| Formula | Space group | System | Functional | Remark | Result |
|---|---|---|---|---|---|
| LaPdIn2 | - | (001) film, about 11 Å thick | PBEsol | - | DOS near E_F (about ±0.2 eV) 0.634 states/eV per atom |
| LaPt₂ZnSi(100) surface | P4/nmm, No. 129 | 6.3 Å thick film | HSE06 | - | DOS near E_F (about ±0.2 eV) 0.379 states/eV per atom |
| TbNi₂B₂C(100) surface | I4/mmm, No. 139 | 7.0 Å thick film | HSE06 | - | DOS near E_F (about ±0.2 eV) 0.309 states/eV per atom; near-E_F spin polarization 2.92 %; maximum local spin moment 5.982 μ_B |
| Fe3Si | P63/mmc | (0001) surface, 6.1 Å film | r²SCAN | - | DOS near E_F (about ±0.2 eV) 0.643 states/eV per atom; near-E_F spin polarization -55.19 %; maximum local spin moment 2.815 μ_B |
| TaPd₂Zn(110) surface | P4/mmm, No. 123 | 6.0 Å thick film | r²SCAN | - | DOS near E_F (about ±0.2 eV) 0.593 states/eV per atom |
| Mo₂Ru₃Ni(112̄0) surface | P6̄m2, No. 187 | 5.4 Å thick film | PBEsol | - | DOS near E_F (about ±0.2 eV) 1.426 states/eV per atom; maximum local spin moment 0.000 μ_B |
| Sr₂PtSn₆(0001) surface | P3̄m1, No. 164 | 12.0 Å thick film | LDA | doubtful | DOS near E_F (about ±0.2 eV) 0.573 states/eV per atom |
| Ag₅Cu₄(101) surface | I4/mmm, No. 139 | 11.3 Å thick film | LDA | - | DOS near E_F (about ±0.2 eV) 0.300 states/eV per atom |
| L12-ordered Au₃Cu(311) surface | - | 3.6 Å thick film | r²SCAN | doubtful | DOS near E_F (about ±0.2 eV) 0.266 states/eV per atom |
| BaPt₄In₆(001) surface | I4̄2m, No. 121 | 10.0 Å thick film | r²SCAN | doubtful | DOS near E_F (about ±0.2 eV) 0.640 states/eV per atom |
| VRuCoGa | P4mm, No. 99 | - | TM | - | DOS near E_F (about ±0.2 eV) 0.558 states/eV per atom; average v_F 1.966 10⁵ m/s; near-E_F spin polarization 73.65 %; maximum local spin moment 0.847 μ_B |
| Ti₂NbRu₃ | - | slab cut parallel to the (110) plane, roughly 9 Å in thickness, a {110} face of the cubic parent, outermost ruthenium substituted with aluminum | HSE06 | - | DOS near E_F (about ±0.2 eV) 0.323 states/eV per atom |
| Ca₃YZr₂N₆ | - | slab cut parallel to the (010) plane, t_film ≈ 10 Å, surface ∥ parent {11-20}_hex, Cd replacing the outermost Ca | HSE06 | - | DOS near E_F (about ±0.2 eV) 0.416 states/eV per atom |
| BaSrPtSi | - | slab cut parallel to the (112̄0) plane, ~11 Å thick, indexed on the ordered crystal's axes, outermost Ba replaced by La | r²SCAN | - | DOS near E_F (about ±0.2 eV) 0.770 states/eV per atom |
| ordered InP₀.₂₅Sb₀.₇₅ | R3m, No. 160 | - | r²SCAN | - | DOS near E_F (about ±0.2 eV) 0.037 states/eV per atom |
| Nb₂RhAl₃(101̄0) surface | P6₃/mmc, No. 194 | 13.5 Å thick film | HSE12 | - | DOS near E_F (about ±0.2 eV) 0.309 states/eV per atom |